First-principles data

HSE06 hybrid DFT run on beta-Si3N4, P(Si)-P(Si) associate, charge -1, spin 1/2, about C1 symmetry, nucleus: Si with 4 N at 1.73 to 1.76 Å, 2.99 Å from the atom with the most spin (remark: this charge is never the stable one; the isotropic part lacks core polarization) finished: ²⁹Si principal hyperfine coupling constant (smallest in magnitude) = -32.0 MHz, ²⁹Si hyperfine parameter A2 (principal values ordered by magnitude) = -32.4 MHz, largest-magnitude principal value of the ²⁹Si hyperfine tensor = -37.1 MHz
HSE06 hybrid DFT run on diamond cubic Si, Sc(i), charge +2, spin 1/2, about C3v symmetry, nucleus: Si with 4 Si at 2.35 Å, 5.97 Å from the atom with the most spin, mean of 3 alike (remark: the isotropic part lacks core polarization) finished: ²⁹Si principal hyperfine coupling constant (smallest in magnitude) = -12.0 MHz, ²⁹Si hyperfine parameter A2 (principal values ordered by magnitude) = -12.1 MHz, largest-magnitude principal value of the ²⁹Si hyperfine tensor = -13.7 MHz
HSE06 hybrid DFT run on 4H-SiC in P63mc, V(Si)-F(i) associate, 4H polytype, charge -1, spin 1, on the hexagonal site of Si, about Cs symmetry, nucleus: Si with 4 C at 1.81 to 1.90 Å, 1.81 Å from the atom with the most spin, mean of 2 alike (remark: the isotropic part lacks core polarization) finished: ²⁹Si principal hyperfine coupling constant (smallest in magnitude) = 13.1 MHz, ²⁹Si hyperfine parameter A2 (principal values ordered by magnitude) = 13.5 MHz, largest-magnitude principal value of the ²⁹Si hyperfine tensor = 14.0 MHz
HSE06 hybrid DFT run on alpha-quartz SiO2 in P3221, interstitial Ir, charge +1, spin 1, about C2 symmetry, nucleus: Si with 4 O at 1.60 to 1.63 Å, 3.4 Å from the atom with the most spin, mean of 2 alike (remark: the isotropic part lacks core polarization) finished: ²⁹Si principal hyperfine coupling constant (smallest in magnitude) = 0.48 MHz, ²⁹Si hyperfine parameter A2 (principal values ordered by magnitude) = 1.53 MHz, largest-magnitude principal value of the ²⁹Si hyperfine tensor = 1.59 MHz